Tl2NaSbTe4 [I-42m, #121] by r2SCAN+rVV10 -> crystallographic density D_x 6.59 g/cm³, signed distance to the hull of all other phases (positive above) 50 meV/atom, E_coh per atom 2.69 eV/atom
La4Ni3 [I-43d] by DFT (PBEsol) -> crystallographic density D_x 7.35 g/cm³, density of states at the Fermi level 1.14 per eV per atom
BiSeBr (bismuth selenobromide) [Pnma, #62] by r2SCAN+rVV10 -> crystallographic density D_x 6.84 g/cm³, signed distance to the hull of all other phases (positive above) -23 meV/atom, E_coh per atom 2.88 eV/atom; vs experimental value: density 6.94 g/cm³ (298 K, X-ray)
KCaOs4P4 [P4/mmm] by r2SCAN+rVV10 -> crystallographic density D_x 8.91 g/cm³, E_coh per atom 5.76 eV/atom, density of states at the Fermi level 0.257 per eV per atom
Ni3IrO6 [R-3] by r2SCAN+U -> crystallographic density D_x 7.49 g/cm³, signed distance to the hull of all other phases (positive above) 85 meV/atom
TiO2 (titanium dioxide) [C2/m, #12] by r2SCAN meta-GGA -> crystallographic density D_x 3.42 g/cm³, signed distance to the hull of all other phases (positive above) 52 meV/atom, E_coh per atom 6.73 eV/atom; vs experimental value: TiO2 (phase not stated): cohesive energy 6.59 eV per atom (atomization enthalpy at 298 K, from measured heats, thermochemical cycle); TiO2 (rutile, P42/mnm): density 4.25 g/cm³ (synthetic)
VIrSi [Pnma], no spin by r2SCAN meta-GGA -> crystallographic density D_x 11.01 g/cm³, E_coh per atom 6.20 eV/atom, density of states at the Fermi level 0.308 per eV per atom
Li5Ni3N3 [P-62m] by r2SCAN meta-GGA -> crystallographic density D_x 3.36 g/cm³, E_coh per atom 3.70 eV/atom, density of states at the Fermi level 0.30 per eV per atom